First-principles data

According to r2SCAN ΔSCF on r2SCAN+rVV10 geometries, a surface Ni atom (bonded to 4 Si, and to O of the adsorbate; 0.1 Å above the adsorbate-free surface's top heavy atom) beside intact adsorbed EtCOOH on clean NiSi(010) slab (Miller indices referred to the Pnma cell with b shortest) (0.89 nm⁻² coverage) (remark: its lab check passed, but had no case like this; the thin slab distorts; the surface is metastable, as it has a lower form; its calibration, in a metal, may not carry over; at best metastable, as a reacted form is lower; a bond of the surface opens) has a core-level Ni 2p3/2 binding energy (from the Fermi level, calibrated to one measured line) of 852.83 eV.
According to r2SCAN+rVV10, layered hexagonal (held flat) Ga0.75Sc0.25N with Lu on 8.33% of the cation sites (stress-free, one quasi-random Ga32Sc12Lu4N48 cell) (remark: not checked against measurements) has an energy relative to the wurtzite phase of 213.5 meV per formula unit.
According to rev-vdW-DF2, the reaction CF3* → CF2* + F* on Rh(111) (remark: not checked against measurements) has a reaction energy (each species adsorbed separately) of -0.09 eV.
According to DFT-HSE06, nitrogen incorporated on the oxygen sublattice in ceria (CeO₂) in Fm-3m, No. 225 (remark: this charge state isn't settled) has a distance from the N atom to its nearest neighbour, Ce (charge -1) of 2.30 Å and a displacement of the N atom from the lattice site (charge -1) of 0.00 Å.
At the HSE06 on r2SCAN+rVV10 geometries level, monoclinic (P21/c) HfO2 with Lu on 12.5% of the cation sites and Nb on 12.5% of the cation sites (stress-free, one quasi-random Hf24Lu4Nb4O64 cell) (remark: not checked against measurements) shows an energy relative to the polar Pca21 phase of -53.7 meV per formula unit.
According to r2SCAN+rVV10, the reaction O-H* + RuCp2 → O-Ru(C5H5)* + CpH (RuCp2 = bis(cyclopentadienyl)ruthenium) at a full inhibitor layer of acetic acid (bound by AcOH + OH* → C2H3O2* + H2O; 0.7 per nm²) on methyl-terminated amorphous SiO₂ with residual OH (2.8 Si-CH₃ and 1.4 OH per nm²), a model of SiOCH (surface cell area 1.45 nm²) (remark: not checked against measurements; one patch of a glass that a learned potential made; the slab may have a lower form) has a transition-state energy (relative to the separated reactants) of 1.96 eV, an activation barrier (from the adsorbed state) of 2.53 eV, a shift of the transition-state energy by the inhibitor (inhibited less uninhibited surface, each at its best site) of 0.62 eV, a reaction energy (from the separated reactants to the adsorbed products) of 1.11 eV and a reaction energy (from the separated reactants to the separated products) of 2.62 eV.
According to HISS, near-interface O vacancy in Al₂O₃/Ge(001) (3.4 Å into the amorphous Al2O3 from interface 2, the lower (001) face of Ge against Al2O3, at a site bonded to 3 Al, Fermi level at the VBM of Ge, against O2 molecules) (remark: one site in one model; includes a wider rearrangement of the stack; not converged with the cell's size; not checked against measurements) has a formation energy (charge +1) of 5.77 eV.
According to PBE0-D3(BJ), gaseous CrO2(OEt)2 has a shortest Cr-O distance (centre to ligand) of 1.553 Å, a longest Cr-O distance (centre to ligand) of 1.728 Å, an intrinsic atomic orbital charge on the central Cr of 1.50 e and a Bader charge on the central Cr of 2.19 e.
At the r2SCAN+rVV10 level, a Cl atom (in Cl4W; bonded to W, and to Mo of the surface; one of 2 alike) of the adsorbed product of the step WCl5 → WCl4* + Cl* on pristine Mo(110) (0.89 nm⁻² coverage) (remark: the product may have lower forms) shows a bond length Cl-W of 2.40 Å, a bond length Cl-Mo (to the surface) of 2.57 Å and a height above the adsorbate-free surface's top heavy atom of 2.7 Å.
According to DFT-r2SCAN, Hf₀.₅Zr₀.₅O₂ (Pca2₁) (coherently strained (101) film, 0% biaxial, disorder represented by one Hf₁₆Zr₁₆O₆₄ quasirandom cell, single ferroelectric domain, 1-axis long, 3-axis parallel to the fluorite-referenced polarization) (remark: not checked against measurements) has an elastic constant C11 of 375 GPa, an elastic constant C22 of 404 GPa, an elastic constant C33 of 395 GPa, an elastic constant C23 of 130 GPa, an elastic constant C13 of 108 GPa and an elastic constant C12 of 143 GPa.
According to LDA + Kubo-Greenwood on PBEsol geometries, AuAl₂ as a non-crystalline solid (prepared by melt quenching, static atoms) (remark: the same calculation in r2SCAN missed its lab check on glasses; a learned potential made the glass) has a residual resistivity of 73.9 μΩ cm.
At the DFT-r2SCAN level, an In atom (with a share of the trapped electrons; neighbours O at 2.10, 2.19, 2.19 and 2.20 Å; nearest metal In at 2.80 Å; 3.04 Å from the defect) at interstitial H (charge -1; as a hydroxyl; nearest metals Zn at 2.5 Å, In at 2.7 Å, Ga at 2.9 Å, In at 3.0 Å and In at 3.0 Å) in non-crystalline InGaZnO₄ formed by cooling at 270 kelvin per picosecond (remark: such values missed their lab check, which had only other elements; a learned potential made the glass; it may ionize in a larger cell; metals trap two of the electrons, and in HSE06 such forms are almost never as stable as charge +1) shows a quadrupole coupling C_Q of ¹¹⁵In of 257 MHz and a field-gradient asymmetry η of 0.69.
According to rev-vdW-DF2 on r2SCAN+rVV10 geometries, one Pd atom on free-standing graphene with a single C vacancy, at 4% biaxial tension (remark: the same calculation in r2SCAN+rVV10 missed its lab check; the saddle is unconfirmed) has an energy relative to the free atom (at the transition state for passing through) of -4.55 eV and an energy relative to an adatom on the pristine sheet (at the transition state for passing through) of -3.00 eV.
According to LAK, Ni₂NbAl intermetallic in Fm-3m, No. 225 (r2SCAN-relaxed structure) (remark: the lattice has imaginary phonons at 295 K in one or more functionals) has a ballistic conductance per area (across the (001) plane) of 0.565 ×10¹⁵ S/m², a ballistic conductance per area (across the (110) plane) of 0.594 ×10¹⁵ S/m² and a ballistic conductance per area (across the (111) plane) of 0.621 ×10¹⁵ S/m².
According to r2SCAN with HSE06 band edges + a hydrogenic model with r2SCAN's band mass, interstitial hydrogen in bixbyite In₂O₃ (best-case growth conditions for incorporation, μ_H = -0.71 eV with the elemental standard state as zero) (remark: a lower state may be missing; not checked against measurements) has a formation energy with Fermi level at valence band top (charge 0) of 0.71 eV.
At the r2SCAN on r2SCAN+rVV10 geometries level, a C atom (in C9H24HfN3; bonded to 3 H and C; C-C 1.52 Å) of the adsorbed product of the step Hf(NEtMe)4 → Hf(NEtMe)3* + NEtMe* on bare m-HfO₂(-111) surface (0.76 nm⁻² coverage) (remark: the product may have lower forms) shows a Bader charge of C (ground state) of -0.07 e, a Bader charge of C (with the core hole, counting its charge) of -1.12 e and an adsorbate's gain of Bader electrons with the core hole (which overstates the charge transfer) of 0.14.